DFT results

When a Pd atom (in a molecule with no bond to the surface; bonded to 4 O) of intact adsorbed Pd(acac)2 on low-cristobalite SiO₂ (101) facet terminated by single silanols at 4.9/nm² (adsorbate coverage of 0.61 per nm²) is calculated with r²SCAN on r²SCAN+rVV10 geometries, the ground-state partial charge on Pd from Bader analysis is 0.93 e, the net Bader charge of the core-ionized palladium atom, core-hole charge included is 1.10 e and the Bader electrons gained by the adsorbate upon core-hole creation (overestimates the charge transfer) is 0.08.

We ran r2SCAN meta-GGA on vacancy-mediated migration of Pd in IrO₂ [P4₂/mnm] (on the Ir sublattice, in a pair with one Ir vacancy) (remark: a structure wasn't relaxed in its final electronic state) and found that its Bader atomic charge of palladium in the transition-state configuration is 1.44 e, its m_Pd at the TS is 0 Bohr magnetons, its transition-state relaxation volume is 2.0 Å³ and its closest Pd-O contact in the saddle-point configuration is 1.96 Å.

We ran r2SCAN meta-GGA on Pd on Ru's site in RuSi [Pm-3m] and found that its net Bader charge of palladium is -0.60 e, its local magnetic moment on Pd is 0 Bohr magnetons, its defect relaxation volume is 3.8 Å³, its closest Pd-Si contact is 2.59 Å and its closest Pd-Ru contact is 2.88 Å.